Compound	Symmetry	Method	Result
Y₃RhGa₃Si₂ (yttrium rhodium gallium silicide)	P6̄2m, hexagonal	DFT (r2SCAN)	bare intraband plasma frequency ħω_p 2.91 eV; smallest principal Drude plasma energy ħω_p 2.75 eV; lowest bulk plasmon energy 15.10 eV; solar-weighted absorptance of an optically thick sample 50 %; fraction of daylight transmitted by a 10-nm-thick film 22 %; hyperbolic bandwidth 0.00 eV
Ni3PtO	Pm-3m	DFT (r2SCAN)	bare intraband plasma frequency ħω_p 3.95 eV; localized surface plasmon resonance quality factor −ε1/ε2 at 633 nm 0.30; solar-weighted absorptance of an optically thick sample 40 %; fraction of daylight transmitted by a 10-nm-thick film 27 %; average interband ε₂ between 800 and 2500 nm 39
Ru₃PdGa₄ intermetallic	Pmmm, orthorhombic	DFT (r2SCAN)	bare intraband plasma frequency ħω_p 5.09 eV; smallest principal Drude plasma energy ħω_p 4.61 eV; lowest bulk plasmon energy 19.62 eV; solar-weighted absorptance of an optically thick sample 46 %; fraction of daylight transmitted by a 10-nm-thick film 28 %; hyperbolic bandwidth 0.00 eV
Hf₄CuZn intermetallic	P4/mmm, tetragonal	DFT (r2SCAN)	bare intraband plasma frequency ħω_p 3.46 eV; smallest principal Drude plasma energy ħω_p 2.60 eV; lowest bulk plasmon energy 15.59 eV; solar-weighted absorptance of an optically thick sample 45 %; fraction of daylight transmitted by a 10-nm-thick film 22 %; hyperbolic bandwidth 0.00 eV
Sr₂CaPd₂ intermetallic	P4/mbm, tetragonal	DFT (r2SCAN)	bare intraband plasma frequency ħω_p 1.62 eV; lowest bulk plasmon energy 6.74 eV; localized surface plasmon resonance quality factor −ε1/ε2 at 633 nm 0.25; solar-weighted absorptance of an optically thick sample 45 %; fraction of daylight transmitted by a 10-nm-thick film 36 %; hyperbolic bandwidth 0.00 eV
HfTa₄Ir₅ intermetallic	P4/mmm, tetragonal	DFT (r2SCAN)	bare intraband plasma frequency ħω_p 6.92 eV; smallest principal Drude plasma energy ħω_p 6.60 eV; solar-weighted absorptance of an optically thick sample 40 %; fraction of daylight transmitted by a 10-nm-thick film 21 %; hyperbolic bandwidth 0.00 eV; average interband ε₂ between 800 and 2500 nm 12
LaZr2Zn	P4mm	DFT (r2SCAN)	bare intraband plasma frequency ħω_p 3.64 eV; smallest principal Drude plasma energy ħω_p 2.95 eV; lowest bulk plasmon energy 12.75 eV; localized surface plasmon resonance quality factor −ε1/ε2 at 633 nm 0.45; solar-weighted absorptance of an optically thick sample 35 %; fraction of daylight transmitted by a 10-nm-thick film 23 %
ScRu2Si	Cmcm	DFT (r2SCAN)	bare intraband plasma frequency ħω_p 4.18 eV; smallest principal Drude plasma energy ħω_p 2.32 eV; lowest bulk plasmon energy 20.40 eV; solar-weighted absorptance of an optically thick sample 43 %; fraction of daylight transmitted by a 10-nm-thick film 24 %; hyperbolic bandwidth 0.45 eV